Simulation summary

* amorphous InGaZnO4 (cooled at 270 K/ps), H that isn't a hydroxyl's at interstitial H (charge 0; with a neutral H atom or a hole on O): r²SCAN (remark: a learned potential made the glass; such forms are almost never the stable ones; some sites aren't minima in HSE06; most sites ionize in HSE06) ⟨a_iso(¹H)⟩ over 8 sites 775 MHz, minimum isotropic ¹H HFCC across 8 sites 527 MHz, isotropic ¹H HFCC (max. of 8 sites) 1005 MHz, standard deviation (1σ) of the ¹H isotropic hyperfine coupling constant over 8 sites 176 MHz
* 3-layer stack of H-MoTe2 in AbA BcB AbA stacking, sites labeled bottom to top, uppercase for anions and lowercase for cations: optB86b-vdW (remark: not checked against measurements) fixed lattice constant (a = a_monolayer) 3.518 Å, interlayer adhesion energy per interface 24.83 meV/Å^2, electrostatic potential difference (vacuum above minus vacuum below) 0.0 mV, out-of-plane dipole moment per unit area P_2D (positive upward) 0.000 pC/m
* aluminum on the gallium site near the interface of a-SiO2 on a-InGaZnO4, 0.3 Å from interface 1 on the amorphous InGaZnO4 side: r²SCAN (remark: one site in one model; shallow levels aren't counted) charge state stable throughout the band gap of amorphous InGaZnO4 0.00 e
* polar orthorhombic (Pca21) HfO2 with Ti on 6.25% of the cation sites, (111) film at +3% biaxial strain, one quasi-random Hf30Ti2O64 cell, uniform polarization reversal with the polar and spacer layers swapping roles: r2SCAN+rVV10 (remark: this method missed its lab check; real films switch at far lower fields) intrinsic switching field from the maximum slope of the energy path, forward 8.0 MV/cm, intrinsic switching field from the maximum slope of the energy path, backward 8.3 MV/cm
* the reaction SiH2OCH(CH2N(CH3)2)(CH3)* → SiHOCH(CH2N(CH3)2)(CH3)* + H* on Ni-terminated δ-Ni2Si(100) (axes b < a < c): RPBE//rev-vdW-DF2 (remark: not checked against measurements) reaction energy E_rxn, non-interacting separate adsorbates 0.27 eV
* amorphous InGaZnO_x (In/Ga/Zn molar ratio 5/1/3), O atom (bonded to 2 In and 2 Zn; 2.98 Å from the defect) at an O vacancy (charge 0; the missing O was bonded to 1 Ga and 2 Zn; nearest metals Ga at 1.6 Å, Zn at 1.7 Å, Zn at 1.8 Å, In at 3.0 Å and Ga at 3.4 Å): r²SCAN (remark: not checked against measurements; a learned potential made the glass; with the core hole its sign may differ) ΔE_B(O 1s, initial state) with respect to the pristine-film O average -0.01 eV, initial-state oxygen 1s core-electron binding energy minus that of the same atom without the defect 0.15 eV
* the reaction MoO2I2(g) + 3 CH3OH(g) → Mo(s) + 3 HCHO(g) + 2 H2O(g) + 2 HI(g): ωB97M(2) with measured sublimation enthalpies (remark: the same calculation in ωB97M-V missed its lab check) ΔH(298 K) of reaction 2.94 eV
* magnesium-doped Hf0.5Zr0.5O2, monoclinic P21/c polymorph, 3.12% cation-site substitution, 1.56% of O sites vacant as compensation, epitaxial constraint: polar phase (001), biaxial strain -2%, orientation of lowest energy for this phase, 1 SQS, Zr16Hf15MgO63: r2SCAN+rVV10 effective coordination number (ECN) of Mg 5.8, mean Mg bond length 2.099 Å, effective coordination number (ECN) of Hf 6.6, mean Hf bond length 2.106 Å, effective coordination number (ECN) of Zr 6.6, mean Zr bond length 2.118 Å
* β-Si3N4(0001) with 6.0 OH and 6.0 NH per nm², etch step (*N)SiF3 + HF(g) + HF(g) → *NH + HF(g) + SiF4(g) (HF breaking the last Si-N back bond, with a second HF as the proton's relay; once the site has reacted with 2 HF), 1.50 nm² cell: transition-state theory on r2SCAN+rVV10 (remark: this method missed its lab check on barriers; the surface is metastable, as it has a lower form) log base 10 of the per-second reaction rate constant of the adsorbed species at 25 °C -11.6, log base 10 of the per-second reaction rate constant of the adsorbed species at 250 °C -1.6, log base 10 of the per-second reaction rate constant of the adsorbed species at 600 °C 3.7
* gas-phase reaction Sn(NEtMe)4 → Sn(NEtMe)3 + NEtMe: a collision-limit estimate on r2SCAN-D4//PBE0-D3(BJ) (remark: not checked against measurements) log10 of the upper limit to the high-pressure-limit rate constant (s⁻¹) at 200 °C 0.2, log10 of the upper limit to the high-pressure-limit rate constant (s⁻¹) at 300 °C 3.8, log10 of the upper limit to the high-pressure-limit rate constant (s⁻¹) at 400 °C 6.3
* CH3C(CH3)CH3(ads) → CH3CCH3(ads) + CH3(ads) on mixed-terminated (N/Ti) TiN(100): harmonic transition-state theory on rev-vdW-DF2 (remark: this method missed its lab check on barriers) log10 of the forward rate constant in s⁻¹ at 200 °C -7.8, log10 of the forward rate constant in s⁻¹ at 300 °C -4.1, log10 of the forward rate constant in s⁻¹ at 400 °C -1.4, log10(k_rev/s⁻¹) at 300 °C, per site at unit coverages 6.1
* the reaction HfNCl2* + H* → HfNCl* + HCl* on Hf/N-terminated HfN(100): harmonic transition-state theory on optB88-vdW//rev-vdW-DF2 (remark: the same calculation in rev-vdW-DF2 missed its lab check on barriers; the program warned about an electronic state; freeing the products takes more than this barrier; a much lower path may exist; only an estimate, as no saddle converged; a reactant or product has no intact minimum) log10 of the forward rate constant in site⁻¹ s⁻¹ at 200 °C and unit coverages -20.6, log10 of the forward rate constant in site⁻¹ s⁻¹ at 300 °C and unit coverages -14.6, log10 of the forward rate constant in site⁻¹ s⁻¹ at 400 °C and unit coverages -10.4
* Si(110) surface with each topmost Si atom capped by one hydrogen atom, reaction Si-H* + Si2H6 → Si-SiH2(SiH3)* + H2, surface cell area 1.25 nm²: rev-vdW-DF2//r2SCAN+rVV10 (remark: r2SCAN+rVV10 missed its lab check on barriers) energy barrier with respect to the adsorbed state 2.48 eV, ΔE_TS (vs. separated reactants) 2.23 eV
* Ne–Cs pair (neutral atoms, isolated), lowest state found, referenced to the free atoms: scalar-relativistic r2SCAN (remark: not checked against measurements) interatomic potential energy U(r) at r = 0.2 Å 9724.2 eV, interatomic potential energy U(r) at r = 0.25 Å 5993.0 eV, interatomic potential energy U(r) at r = 0.3 Å 3981.2 eV, interatomic potential energy U(r) at r = 0.4 Å 1975.0 eV, interatomic potential energy U(r) at r = 0.45 Å 1428.8 eV, interatomic potential energy U(r) at r = 0.5 Å 1057.7 eV
* SiFCH3* dissociation into CH3* and SiF* on Ru(0001): harmonic transition-state theory on RPBE//rev-vdW-DF2 log10 of the forward rate constant in s⁻¹ at 200 °C 7.6, log10 of the forward rate constant in s⁻¹ at 300 °C 8.4, log10 of the forward rate constant in s⁻¹ at 400 °C 9.0, log10(k_rev/s⁻¹) at 300 °C, per site at unit coverages 7.3
* an O vacancy near the interface of orthorhombic Hf0.5Zr0.5O2(100) on amorphous SiO2, 0.3 Å into the orthorhombic Hf0.5Zr0.5O2 from interface 1, at a site bonded to 1 Hf + 1 Si + 1 Zr: TASK (remark: one site in one model; a metastable level in HSE06; the same calculation in HSE06 missed its lab check) CTL (+2/+1) relative to the o-Hf0.5Zr0.5O2 VBM 4.04 eV, CTL (+1/0) relative to the o-Hf0.5Zr0.5O2 VBM 2.88 eV
* amorphous InGaZnO_x (In/Ga/Zn molar ratio 2/1/1), In atom (bonded to 6 O at 2.07 to 2.31 Å), defect-free quenched configuration #3: r²SCAN (remark: such values missed their lab check, which had only other elements; a learned potential made the glass) QCC C_Q for In-115 -218 MHz, EFG tensor asymmetry 0.57
* TaNI_ad on N-term. ε-TaN(10-11): optB88-vdW//rev-vdW-DF2 (remark: the same calculation in rev-vdW-DF2 missed its lab check) ΔE_f [Ta(s), HI(g), NH3(g), H2(g) reference] -3.21 eV
* SiF overlayer on Rh(111), supercell area of 1.01 nm²: rev-vdW-DF2 (remark: the surface itself rearranges) mean formation energy per adsorbate at 11.9 per nm², referenced to HF(g), SiH4(g) and H2(g) -2.62 eV
* Sc3TlB (space group Pm-3m), r2SCAN lattice parameters and atomic positions: r²SCAN ballistic-limit conductance per cross-sectional area, current crossing the (001) plane 0.409 ×10¹⁵ S/m², ballistic-limit conductance per cross-sectional area, current crossing the (110) plane 0.388 ×10¹⁵ S/m², ballistic-limit conductance per cross-sectional area, current crossing the (111) plane 0.385 ×10¹⁵ S/m²
* monoclinic HfO2 (space group P2_1/c), Co substitutional on Hf, most favourable atomic arrangement for each defect charge: r²SCAN (remark: the supercell may bias an open shell's anisotropy; not checked against measurements) sensitivity of the defect formation energy to biaxial tensile strain in the (001) plane, charge state -2, electron chemical potential at the VBM -56 meV/%, formation energy change per unit tensile strain under [100] uniaxial stress, q = -2, E_F at the valence band maximum -92 meV/%
* β-Ga2O3 (space group C2/m), F at an interstitial site, in the q = -1 charge state: r²SCAN interatomic separation r(F-Ga) for the 2 Ga atoms closest to F 1.95 Å, harmonic fluorine–gallium stretch constant for the 2 closest gallium atoms 6.2 eV/Å², nearest-neighbor F–O distance 2.27 Å, k_stretch(F–O) for the nearest O 6.8 eV/Å², d(F–O) for the 2nd–3rd nearest O atoms 2.35 Å, k_stretch(F–O) for the 2nd–3rd closest O atoms to F 6.0 eV/Å²
* the aqueous equilibrium [Ga(H2O)6]³⁺ + CH3S⁻ ⇌ [Ga(CH3S)(H2O)5]²⁺ + H2O, ligand, in any protonation state: methanethiolate: r2SCAN-D4/SMD//B3LYP-D4 with no outer waters (remark: the same calculation in ωB97M-V/SMD missed its lab check; the method's mean absolute error on like measurements is 8.8 log units) log10 of the complex formation constant at 25 °C 22.0
* gas-phase abstraction Ni(tmeda)Cl2 + CH3 → Ni(CH3N(CH3)CH2CHN(CH3)CH3)Cl2 + CH4, tmeda: tetramethylethylenediamine: transition-state theory with Eckart tunneling on ωB97M-V//ωB97X-D3(BJ) (remark: not checked against measurements; spin-contaminated) log10 of the ratio of reaction rate to collision rate at 100 °C in the high-pressure limit -9.5, log10 of the ratio of reaction rate to collision rate at 200 °C in the high-pressure limit -8.6, log10 of the ratio of reaction rate to collision rate at 300 °C in the high-pressure limit -7.9, log10 of the ratio of reaction rate to collision rate at 400 °C in the high-pressure limit -7.4